Li2HfWO6 in R-3, #148 / TPSSh / computed band gap 3.7 eV
Rb2Sc2F4Br3Cl in I4mm, #107, -1.5% (001) biaxial strain / GGA-PBEsol / static dielectric constant 8